First-principles data

| crystal | symmetry | case | theory | result |
|---|---|---|---|---|
| K2V3O8 | P4bm | (100) surface, ending in O over K | r2SCAN+U | on-site magnetic moment μ of the outermost V atoms 0.01 μB |
| Ni3V2O8 | Cmce | (010) surface, ending in half a plane of NiO2 over NiVO2 | r2SCAN+U | on-site magnetic moment μ of the outermost Ni atoms 1.55 μB |
| cubic perovskite potassium manganese fluoride (110) | - | terminated by half a layer of F over KMnF | r2SCAN+U | on-site magnetic moment μ of the outermost Mn atoms 4.05 μB |
| hexagonal delafossite silver ferrite (10-10) | - | terminated by AgO2 over 2 Fe | r2SCAN+U | on-site magnetic moment μ of the outermost Fe atoms 3.87 μB |